Calculated properties

CrInFCl₂ (P4/mmm), 120° spin spiral by GGA-PBEsol → calculated band gap Eg 0.00 eV